Within r2SCAN, an H atom (neighbours Ga at 1.58 Å (which has 3 O), In at 2.28 Å (5 O); nearest O at 2.66 and 2.66 Å) at an O vacancy holding two H (charge 0; as two H on metals; the missing O was bonded to 1 In and 2 Ga; nearest metals Ga at 1.6 Å, In at 2.2 Å, Ga at 2.5 Å, Zn at 2.9 Å and Ga at 3.6 Å) in low-density amorphous InGaZnO₄ (5.53 g/cm³) (remark: such values missed their lab check, which had only other elements; a learned potential made the glass) is found to have a ²H NMR quadrupolar coupling parameter C_Q of 0.070 MHz and a ηQ of 0.17.